DFT results

With r²SCAN, we obtain for barium tin phosphide (Ba$_{4}$SnP) (P4/mmm) an electrons per atom (filled shells, Ba 5p) of 6.0, a band centre from the Fermi level (filled shells, Ba 5p) of -14.61 eV, an electrons per atom (filled shells, Sn 5s) of 1.7, a band centre from the Fermi level (filled shells, Sn 5s) of -6.61 eV, an electrons per atom (filled shells, Sn 5p) of 4.4 and a band centre from the Fermi level (filled shells, Sn 5p) of -1.19 eV.
Calculations on Ba2P7I (P21/m) with r2SCAN+rVV10 yield an electrons per atom (filled shells, Ba 5p) of 6.0, a band centre from the valence band top (filled shells, Ba 5p) of -13.05 eV, an electrons per atom (filled shells, P 3p) of 3.6, an electrons per atom (filled shells, I 5p) of 5.7 and a band centre from the valence band top (filled shells, I 5p) of -2.78 eV.
With r²SCAN, we obtain for intermetallic Ag$_{2}$Zn$_{3}$Ga$_{8}$ (Cmmm) an electrons per atom (filled shells, Ag 4d) of 9.7, a band centre from the Fermi level (filled shells, Ag 4d) of -5.73 eV, an electrons per atom (filled shells, Zn 3d) of 9.9, a band centre from the Fermi level (filled shells, Zn 3d) of -7.97 eV, an electrons per atom (filled shells, Ga 4s) of 1.3 and a band centre from the Fermi level (filled shells, Ga 4s) of -6.10 eV.
With r²SCAN, we obtain for intermetallic Sc$_{5}$IrGa$_{4}$ (P4/mmm) an electrons per atom (filled shells, Sc 3d) of 1.9, a band centre from the Fermi level (filled shells, Sc 3d) of -2.26 eV, an electrons per atom (filled shells, Ir 5d) of 8.1, a band centre from the Fermi level (filled shells, Ir 5d) of -3.16 eV, an electrons per atom (filled shells, Ga 4s) of 1.2 and a band centre from the Fermi level (filled shells, Ga 4s) of -6.80 eV.